First-principles data

Ca2Ag2AlGa5 (space group Amm2) / r2SCAN / ρ: 5.561 g/cm^3 / mean NN distance: 2.702 Å / mean interatomic distance between gallium and its 5 nearest neighbouring atoms: 2.677 Å / mean interatomic distance between aluminum and its 5 nearest neighbouring atoms: 2.608 Å
tetragonal Nb4TaCN4 (space group I4mm), neutral V_N defect (site 3 of 4), 50-atom host supercell / PBEsol (remark: doubtful: the average over energy may be far from the value at the Fermi level itself, and can even change the other way) / near-Fermi-level density of states (DOS, window half-width ≈ 0.4 eV): 0.389 states/eV per atom
trigonal strontium magnesium arsenide (SrMg2As2) (space group P-3m1) / HISS / computed energy gap: 2.2 eV
tetragonal intermetallic MgScPd6 (space group P4/mmm), neutral Sc_Mg defect, supercell size: 32 atoms, reference: pure elements / vdW-DF3-opt1 (remark: doubtful: it includes the strain energy of another functional's geometry) / formation energy E_f: -1.7 eV
SnAt2, Al_Sn defect in a sheet, substitution level 1/12 / HSE06 / E_vac − E_VBM: 4.8 eV
monoclinic ordered Si1.5Ge0.5C (space group Cm) / PET-MAD-S 1.6 (machine-learned potential) / formation enthalpy: 0.3 eV atom⁻¹
cubic intermetallic V2MoMn (space group F-43m) / SevenNet-0 (machine-learned potential) / lowest optical phonon frequency at Γ (imaginary shown as negative): 149.5 cm-1
triclinic TaHf4SSe9 (space group P1), neutral V_Se defect (site 8 of 9), supercell size: 30 atoms, reference: pure elements / r2SCAN (remark: doubtful: it includes the strain energy of another functional's geometry) / formation energy E_f: 2.6 eV
Heusler Ni2MnSb (space group Fm-3m) / PBEsol / near-Fermi-level density of states (DOS, window half-width ≈ 0.4 eV): 0.573 states/eV per atom / spin polarization around the Fermi energy: -12.49 % / maximum spin magnetic moment on a single atom: 3.480 Bohr magnetons
monoclinic Bi2In4Li2Se3S (space group C2) / HSE06 / formation enthalpy: -0.6 eV atom⁻¹
tetragonal intermetallic CaCo2Sn2 (space group I4/mmm), (101) facet, film thickness 11.7 Å / PBEsol / specific surface energy: 1.3 J/m2
MgZr2Ir3 (space group P4/mmm), Ru substituting for Ir (next to 6 Ir, 4 Mg and 4 Zr), 1 in 12 / r2SCAN / a-axis lattice constant: 3.307 Å / unit-cell parameter c: 9.311 Å / average distance from the dopant site to its 14 nearest neighbors: 2.978 Å / volume change per atom: -0.242 %
TiVO4 (space group C2/m) / PBEsol+DMFT / computed energy gap: 0.6 eV
rhombohedral magnesium iron tantalum oxide (Mg2FeTaO6) (space group R3) / r2SCAN (remark: not the ground state) / a-axis lattice constant: 5.136 Å / unit-cell parameter c: 13.89 Å
L12 CrPt3 (space group Pm-3m), In substituting for Cr, 1 in 8 / LDA (VWN) (remark: doubtful) / total spin magnetic moment of the cell: 17.94 Bohr magnetons
cubic chromium carbide (Cr23C6) (space group Fm-3m), Li_Cr defect (12-fold site), substitution level 1/23 / r2SCAN / near-Fermi-level density of states (DOS, window half-width ≈ 0.4 eV): 0.701 states/eV per atom
orthorhombic CaVO3 (space group Pnma), Na substituting for Ca, 1 in 8 / HSE06 / near-Fermi-level density of states (DOS, window half-width ≈ 0.4 eV): 0.272 states/eV per atom
trigonal W3Ta3C2N4 (space group P3m1), neutral V_Ta defect (site 1 of 3), supercell size: 48 atoms, reference: pure elements / PBEsol / formation energy E_f: 3.2 eV
monoclinic intermetallic TaNbNi2Al4 (space group Cm), (010) facet, film thickness 5.6 Å / PBEsol / near-Fermi-level density of states (DOS, window half-width ≈ 0.2 eV): 0.820 states/eV per atom
rhombohedral ordered AlP0.8Sb0.2 (space group R3m), Se_P defect (site 1 of 4), substitution level 1/12 / r2SCAN+D4 / computed max. energy gap near EF: 0.351 eV / computed E_LUMO − E_HOMO: 0.000 eV
rhombohedral intermetallic LaPdAuAg (space group R3m) / LDA (remark: doubtful: it includes the strain energy of another functional's geometry) / formation enthalpy: -0.5 eV atom⁻¹
K2Na2HgAs2 (space group R-3m), (11-20) surface, 10.6 Å film / HSE03 / computed Eg (direct): 1.041 eV
RbCo3O6 (space group C2/m) / PET-OMat-S (machine-learned potential) / lowest optical phonon frequency at Γ (imaginary shown as negative): 36.27 cm-1
rhombohedral intermetallic RuPtAl4 (space group R-3m), Hg_Al defect (4-fold site), substitution level 1/16 / HSE03 / near-Fermi-level density of states (DOS, window half-width ≈ 0.4 eV): 0.386 states/eV per atom
monoclinic InAu2SbO4 (space group P2/m) / PBEsol / mean atomic volume: 16 Å^3/atom
rhombohedral potassium hexafluorobromate (KBrF6) (space group R-3m), (11-20) facet, film thickness 11.5 Å / HSE06 / mean NN distance: 1.976 Å / height difference between the highest and lowest nuclei in the film: 10.51 Å / smallest interatomic separation: 1.800 Å
hexagonal intermetallic Hf3Ir2RhAl3 (space group P-62m), (10-10) facet, film thickness 6.2 Å / r2SCAN / mean NN distance: 2.569 Å / height difference between the highest and lowest nuclei in the film: 4.619 Å / smallest interatomic separation: 2.467 Å
Nb5W4Al (space group P4/mmm) / PBEsol / near-Fermi-level density of states (DOS, window half-width ≈ 0.2 eV): 0.475 states/eV per atom / isotropic shear modulus μ (Hill approximation): 86.63 GPa / modulus of elasticity (Hill average): 230.1 GPa / C11: 362.7 GPa / C12: 164.1 GPa / C13: 153.5 GPa
Zr2Sn (space group I4/mcm), (101) surface, 10.9 Å film / r2SCAN / near-Fermi-level density of states (DOS, window half-width ≈ 0.2 eV): 0.729 states/eV per atom
rutile tin dioxide (space group P42/mnm), Pd_Sn defect, substitution level 1/8 / SevenNet-0 (machine-learned potential) / substitutional energy: 4.6 eV
rhombohedral zirconium(IV) nitride (Zr3N4) (space group R-3m), (11-20) facet, film thickness 8.5 Å / PBEsol / computed energy gap: 0.9 eV [lab value: bulk Zr3N4 (phase not stated): band gap 2.2 eV (approximate value)]
triclinic gold bismuth sulfide (Au5BiS4) (space group P-1), (100) facet, film thickness 12.1 Å / HSE06 (remark: doubtful: this k-mesh is coarse for a metal) / electron affinity χ: 4.5 eV